First-principles data

SCAN+rVV10 predicts that Ga2Te4Se in C2/m, no. 12 (remark: doubtful: the cell isn't fully relaxed) has a formation energy of -0.20 eV/atom.

SCAN predicts that Sn5Ge3Si4 in P3m1, no. 156 (remark: doubtful: it includes the strain energy of another functional's geometry) has a formation energy of 0.17 eV/atom.